At the LAK on r2SCAN geometries level, an In atom (neighbours O at 2.11, 2.13, 2.14, 2.15 and 2.16 Å; nearest metal Zn at 3.03 Å; 3.25 Å from the defect) at an O vacancy (charge +1; the missing O was bonded to 1 In, 1 Ga and 1 Zn; nearest metals Ga at 1.7 Å, In at 2.0 Å, Zn at 2.3 Å, In at 3.2 Å and Zn at 3.4 Å) in amorphous indium gallium zinc oxide with an atomic ratio of In:Ga:Zn = 4:2:3 (remark: not checked against measurements; a learned potential made the glass; the isotropic part lacks core polarization; this form is never the stable one in HSE06) shows an isotropic ¹¹⁵In hyperfine coupling of -27.8 MHz, a principal ¹¹⁵In hyperfine value (smallest in size) of -26.4 MHz, a principal ¹¹⁵In hyperfine value (middle in size) of -27.5 MHz and a principal ¹¹⁵In hyperfine value (largest in size) of -29.4 MHz.
At the r²SCAN level, an In atom (neighbours O at 2.05, 2.09, 2.14, 2.15 and 2.28 Å; nearest metal Zn at 2.83 Å; 4.32 Å from the defect) at an O vacancy (charge +1; the missing O was bonded to 1 In, 1 Ga and 1 Zn; nearest metals In at 2.0 Å, Zn at 2.0 Å, Ga at 2.6 Å, Ga at 3.2 Å and In at 3.8 Å) in amorphous InGaZnO₄ cooled from the melt at 3 K/ps (remark: not checked against measurements; a learned potential made the glass; it may ionize in a larger cell; this method's Ga and In couplings were 30 to 70% too small in two measured radicals; the isotropic part lacks core polarization; this form is never the stable one in HSE06) shows an isotropic ¹¹⁵In hyperfine coupling of 116 MHz, a principal ¹¹⁵In hyperfine value (smallest in size) of 114 MHz, a principal ¹¹⁵In hyperfine value (middle in size) of 114 MHz and a principal ¹¹⁵In hyperfine value (largest in size) of 120 MHz.
According to LAK on r2SCAN geometries, an In atom (neighbours O at 2.09, 2.13, 2.15, 2.19, 2.24 and 2.47 Å; nearest metal In at 3.27 Å; 5.08 Å from the defect) at an O vacancy (charge +1; the missing O was bonded to 4 In; nearest metals In at 2.0 Å, In at 2.3 Å, In at 2.4 Å, In at 2.8 Å and In at 4.0 Å) in amorphous In2O3 (remark: not checked against measurements; a learned potential made the glass; it may ionize in a larger cell; the isotropic part lacks core polarization; this form is never the stable one in HSE06) has an isotropic ¹¹⁵In hyperfine coupling of 94.0 MHz, a principal ¹¹⁵In hyperfine value (smallest in size) of 88.0 MHz, a principal ¹¹⁵In hyperfine value (middle in size) of 89.0 MHz and a principal ¹¹⁵In hyperfine value (largest in size) of 103 MHz.
According to HSE06 on r2SCAN geometries, an In atom (neighbours O at 2.05, 2.13, 2.15, 2.15 and 2.20 Å; nearest metal Zn at 2.93 Å; 3.23 Å from the defect) at an O vacancy holding two H (charge +1; as two H on metals; the missing O was bonded to 1 In and 3 Zn; nearest metals Zn at 1.7 Å, In at 1.9 Å, Zn at 2.2 Å, Zn at 2.7 Å and In at 3.2 Å) in amorphous indium-zinc oxide (1:2 In:Zn) (remark: a learned potential made the glass; this method's Ga and In couplings were 30 to 70% too small in two measured radicals; the isotropic part lacks core polarization; this form is never the stable one in HSE06) has an isotropic ¹¹⁵In hyperfine coupling of -24.8 MHz, a principal ¹¹⁵In hyperfine value (smallest in size) of -23.4 MHz, a principal ¹¹⁵In hyperfine value (middle in size) of -24.9 MHz and a principal ¹¹⁵In hyperfine value (largest in size) of -26.0 MHz.
At the LAK on r2SCAN geometries level, an In atom (neighbours O at 2.10, 2.12, 2.13, 2.25 and 2.27 Å; nearest metal Ga at 3.09 Å; 4.74 Å from the defect) at an O vacancy (charge +1; the missing O was bonded to 1 In, 1 Ga and 1 Zn; nearest metals In at 1.9 Å, Zn at 2.3 Å, Ga at 2.6 Å, In at 3.0 Å and In at 3.2 Å) in amorphous indium gallium zinc oxide with an atomic ratio of In:Ga:Zn = 2:3:1 (remark: not checked against measurements; a learned potential made the glass; the isotropic part lacks core polarization; this form is never the stable one in HSE06) shows an isotropic ¹¹⁵In hyperfine coupling of 69.0 MHz, a principal ¹¹⁵In hyperfine value (smallest in size) of 67.6 MHz, a principal ¹¹⁵In hyperfine value (middle in size) of 67.8 MHz and a principal ¹¹⁵In hyperfine value (largest in size) of 71.7 MHz.
At the r²SCAN level, an In atom (neighbours O at 2.11, 2.16, 2.20, 2.25, 2.25 and 2.26 Å; nearest metal Zn at 3.03 Å; 4.66 Å from the defect) at an O vacancy (charge +1; the missing O was bonded to 1 In, 1 Ga and 2 Zn; nearest metals Ga at 1.7 Å, Zn at 2.2 Å, In at 2.4 Å, Zn at 2.9 Å and Ga at 3.2 Å) in amorphous indium gallium zinc oxide with an atomic ratio of In:Ga:Zn = 1:1:2 (remark: not checked against measurements; a learned potential made the glass; this method's Ga and In couplings were 30 to 70% too small in two measured radicals; the isotropic part lacks core polarization; this form is never the stable one in HSE06) shows an isotropic ¹¹⁵In hyperfine coupling of 47.9 MHz, a principal ¹¹⁵In hyperfine value (smallest in size) of 44.3 MHz, a principal ¹¹⁵In hyperfine value (middle in size) of 44.7 MHz and a principal ¹¹⁵In hyperfine value (largest in size) of 54.9 MHz.
According to r²SCAN, an In atom (neighbours O at 2.05, 2.06, 2.07 and 2.08 Å; nearest metal Zn at 3.11 Å; 4.8 Å from the defect) at an O vacancy (charge +1; the missing O was bonded to 1 In and 2 Ga; nearest metals Ga at 1.8 Å, Ga at 2.1 Å, In at 2.6 Å, Ga at 3.3 Å and Zn at 3.6 Å) in amorphous indium gallium zinc oxide with an atomic ratio of In:Ga:Zn = 3:2:1 (remark: not checked against measurements; a learned potential made the glass; it may ionize in a larger cell; this method's Ga and In couplings were 30 to 70% too small in two measured radicals; the isotropic part lacks core polarization; this form is never the stable one in HSE06) has an isotropic ¹¹⁵In hyperfine coupling of 131 MHz, a principal ¹¹⁵In hyperfine value (smallest in size) of 129 MHz, a principal ¹¹⁵In hyperfine value (middle in size) of 129 MHz and a principal ¹¹⁵In hyperfine value (largest in size) of 134 MHz.
According to r²SCAN, an In atom (neighbours O at 2.03, 2.12, 2.15, 2.16 and 2.47 Å; nearest metal Ga at 3.10 Å; 2.49 Å from the defect) at an O vacancy (charge +1; the missing O was bonded to 3 In and 1 Zn; nearest metals In at 1.4 Å, In at 2.5 Å, In at 2.6 Å, Zn at 2.6 Å and Zn at 3.6 Å) in amorphous In-Ga-Zn oxide (In:Ga:Zn = 2:1:1) (remark: not checked against measurements; a learned potential made the glass; it may ionize in a larger cell; this method's Ga and In couplings were 30 to 70% too small in two measured radicals; the isotropic part lacks core polarization; this form is never the stable one in HSE06) has an isotropic ¹¹⁵In hyperfine coupling of 453 MHz, a principal ¹¹⁵In hyperfine value (smallest in size) of 445 MHz, a principal ¹¹⁵In hyperfine value (middle in size) of 446 MHz and a principal ¹¹⁵In hyperfine value (largest in size) of 469 MHz.
According to r²SCAN, an In atom (neighbours O at 2.07, 2.10, 2.20, 2.26 and 2.31 Å; nearest metal Zn at 3.18 Å; 5.22 Å from the defect) at an O vacancy (charge +1; the missing O was bonded to 1 Ga and 3 Zn; nearest metals Ga at 1.8 Å, Zn at 1.9 Å, Zn at 2.4 Å, Zn at 2.4 Å and Zn at 3.3 Å) in amorphous indium gallium zinc oxide with an atomic ratio of In:Ga:Zn = 2:1:3 (remark: not checked against measurements; a learned potential made the glass; it may ionize in a larger cell; this method's Ga and In couplings were 30 to 70% too small in two measured radicals; the isotropic part lacks core polarization; this form is never the stable one in HSE06) has an isotropic ¹¹⁵In hyperfine coupling of 75.6 MHz, a principal ¹¹⁵In hyperfine value (smallest in size) of 74.4 MHz, a principal ¹¹⁵In hyperfine value (middle in size) of 74.5 MHz and a principal ¹¹⁵In hyperfine value (largest in size) of 77.8 MHz.
At the r²SCAN level, an In atom (neighbours O at 2.08, 2.08, 2.14, 2.31 and 2.31 Å; nearest metal Zn at 3.17 Å; 4.2 Å from the defect) at an O vacancy (charge +1; the missing O was bonded to 2 In and 2 Zn; nearest metals In at 1.9 Å, In at 2.3 Å, Zn at 2.3 Å, Zn at 2.4 Å and Zn at 3.4 Å) in amorphous indium gallium zinc oxide with an atomic ratio of In:Ga:Zn = 1:3:2 (remark: not checked against measurements; a learned potential made the glass; this method's Ga and In couplings were 30 to 70% too small in two measured radicals; the isotropic part lacks core polarization; this form is never the stable one in HSE06) shows an isotropic ¹¹⁵In hyperfine coupling of 436 MHz, a principal ¹¹⁵In hyperfine value (smallest in size) of 431 MHz, a principal ¹¹⁵In hyperfine value (middle in size) of 431 MHz and a principal ¹¹⁵In hyperfine value (largest in size) of 445 MHz.
According to LAK on r2SCAN geometries, an In atom (neighbours O at 2.07, 2.13, 2.14 and 2.26 Å; nearest metal Ga at 2.93 Å; 1.91 Å from the defect) at an O vacancy (charge +1; the missing O was bonded to 2 In and 1 Ga; nearest metals Ga at 1.7 Å, In at 1.9 Å, In at 2.7 Å, Ga at 3.1 Å and Ga at 3.3 Å) in amorphous In-Ga oxide (In:Ga = 1:1) (remark: not checked against measurements; a learned potential made the glass; the isotropic part lacks core polarization; this form is never the stable one in HSE06) has an isotropic ¹¹⁵In hyperfine coupling of 1506 MHz, a principal ¹¹⁵In hyperfine value (smallest in size) of 1440 MHz, a principal ¹¹⁵In hyperfine value (middle in size) of 1443 MHz and a principal ¹¹⁵In hyperfine value (largest in size) of 1636 MHz.
According to HSE06 on r2SCAN geometries, an In atom (neighbours O at 2.09, 2.09, 2.16, 2.24, 2.24 and 2.29 Å; nearest metal Ga at 3.02 Å; 4.97 Å from the defect) at an O vacancy holding one H (charge 0; as H on metal; the missing O was bonded to 1 Ga and 2 Zn; nearest metals Ga at 1.7 Å, Zn at 1.8 Å, Zn at 2.2 Å, Zn at 2.6 Å and Ga at 3.2 Å) in amorphous indium gallium zinc oxide with an atomic ratio of In:Ga:Zn = 1:3:6 (remark: not checked against measurements; a learned potential made the glass; this method's Ga and In couplings were 30 to 70% too small in two measured radicals; the isotropic part lacks core polarization; this form is never the stable one in HSE06) has an isotropic ¹¹⁵In hyperfine coupling of 87.0 MHz, a principal ¹¹⁵In hyperfine value (smallest in size) of 84.0 MHz, a principal ¹¹⁵In hyperfine value (middle in size) of 84.0 MHz and a principal ¹¹⁵In hyperfine value (largest in size) of 92.0 MHz.